First-principles data

AuGe2SiP4 (Fmm2) was studied in DFT (r2SCAN), where its CIE 1976 lightness equals 70, its CIELAB a* equals 1, its colour coordinate b* equals -4 and its colour coordinate C* (CIELAB) equals 4.
NiRh2Ir2 (Immm) was studied in DFT (r2SCAN), where its average QTAIM charge of Ni equals 0.30 e, its average QTAIM charge of Rh equals 0.04 e and its average QTAIM charge of Ir equals -0.19 e.